DFT results

La₃MgCo₈ in P3m1 | DFT (r2SCAN) | La 5d PDOS at E_F (states/eV/La atom): 0.43 | La 4f PDOS at E_F (states/eV/La atom): 0.089 | Co 3d PDOS at E_F (states/eV/Co atom): 0.60
AgMnNpS₄ in Imma | hybrid DFT (HSE06) | calculated bandgap energy: 0.00 eV
BaPd₃P₂ in C2/m | DFT (r2SCAN) | occupation n_5p per Ba atom: 6.0 | mean energy of the filled barium 5p states measured from the Fermi level: -13.63 eV | occupation n_4d per Pd atom: 9.2 | mean energy of the filled palladium 4d states measured from the Fermi level: -3.55 eV | occupation n_3p per P atom: 3.9 | mean energy of the filled phosphorus 3p states measured from the Fermi level: -3.81 eV
Ta₂Ni₂Pt in P4/mbm | DFT (r2SCAN) | ε′(633 nm): 13 | imaginary part of the dielectric constant at a wavelength of 633 nm: 19
LaMg₇Ag₅ in Imm2 | DFT (r2SCAN) | average volume per atom: 20.8 Å³/atom
Cu₂VTe₃ in C2/m | DFT (r2SCAN) | mean Bader basin volume V_Bader of Cu: 14.7 Å3 | mean Bader basin volume V_Bader of V: 11.9 Å3 | mean Bader basin volume V_Bader of Te: 32.6 Å3
La₃CoGa₃Si₂ in P6̄2m | DFT (r2SCAN) | plasma frequency: 2.14 eV | root-mean-square Fermi velocity: 3.71 ×10⁵ m/s | λ × ρ_0: 41.8 ×10⁻¹⁶ Ω m² | min. plasma freq.: 1.98 eV | largest principal plasma frequency: 2.43 eV | product of bulk resistivity and mean free path (ρ_0λ) along the optimal axis: 31.7 ×10⁻¹⁶ Ω m²
La₂PdAgZn₄ in Amm2 | DFT (r2SCAN) | ε′(633 nm): -2.6 | imaginary part of the dielectric constant at a wavelength of 633 nm: 21
GeV2O4F2 in Pnma | r²SCAN+U | magnetic moment: 0.00 Bohr magnetons per atom
Tl₂CeSb₂S₆ in C2/m, Mössbauer hyperfine parameters of 121Sb | r²SCAN+rVV10 | δ(Sb) relative to InSb: -8.36 mm/s | signed quadrupole coupling constant (QCC) of Sb: 0.71 mm/s | electric field gradient (EFG) V_zz at antimony nuclei: -1.61 ×10²¹ V/m² | Sb quadrupolar asymmetry parameter η_Q: 0.39
LaRhPd2Ga4 in R-3m | DFT (r2SCAN) | bulk modulus: 110 GPa
FePd4Cu4 in I4/mmm | DFT (r2SCAN) | elastic shear modulus: 59.5 GPa | elastic modulus: 160 GPa | Poisson's ratio: 0.35 | D_calc: 10.3 g cm⁻³ | bulk modulus: 173 GPa | A^U: 1.2
La₂SI₂ in R3̄m | r²SCAN+rVV10 | average volume per atom: 34.0 Å³/atom
BaAcAlS₄ in P2₁/m | r²SCAN+rVV10 shifted to the HSE06 gap | refractive index for 589 nm light polarised parallel to the b-axis: 2.29 | n(589 nm) at 42° from the a axis: 2.30 | principal refractive index at 589 nm (axis inclined 24° to c): 2.34
C₁₅H₂₀O₂ in Cc | r²SCAN+rVV10 | m_e*: 16.00 m₀
FeSc₂NpO₈ in Cmmm | r²SCAN+U | occupation n_3d per Fe atom: 5.6 | barycentre of the filled part of the Fe 3d band referenced to the valence band edge E_v: -5.53 eV | occupation n_3d per Sc atom: 1.1 | barycentre of the filled part of the Sc 3d band referenced to the valence band edge E_v: -2.44 eV | occupation n_6d per Np atom: 1.7 | barycentre of the filled part of the Np 6d band referenced to the valence band edge E_v: -3.90 eV